HSE06 hybrid DFT predicts that hexagonal AlI₃O₉ [#173] has a calculated band gap of 4.94 eV.
HSE06 hybrid DFT gives monoclinic PaCF [#12] a calculated band gap of 0.00 eV.
When SnCdP2 (I-42d) is measured, the band gap is 1.16 eV (chalcopyrite, 300 K, direct, undoped). r²SCAN+rVV10 predicts that chalcopyrite SnCdP₂ [#122] has a calculated band gap of 0.80 eV.
r²SCAN+rVV10 gives tetragonal AlGe₂As [#122] a calculated band gap of 0.52 eV.
HSE06 hybrid DFT gives rhombohedral Mn₄KSe₈ [#166] a calculated band gap of 0.00 eV.
HSE06 hybrid DFT predicts that monoclinic SnSi₂O₆ [#15] has a calculated band gap of 5.24 eV.
r²SCAN0 gives AlDyO₃ perovskite (remark: 4f levels left out) a calculated band gap of 8.66 eV.
HSE06 hybrid DFT predicts that tetragonal SnBeK₂Te₄ [#121] has a calculated band gap of 1.45 eV.